Crystal, Space group, Functional, Computed absorption onset energy minus bandgap [eV], Photon energy hν at the 10 per micron onset of direct absorption [eV], "Linear absorption coefficient (direct transitions, 589 nm) [per μm]", Limiting efficiency of a 0.5-micrometre-thick solar cell based on the direct absorption spectrum [%]
BiAuBr₆, "P1̄, triclinic", r2SCAN+rVV10 shifted to the HSE06 gap, 0.12, 2.54, 0.00, 16.5
AgAl₅Te₈, "C2, monoclinic", r2SCAN+rVV10 shifted to the HSE06 gap, 0.65, 2.92, 0.61, 14.1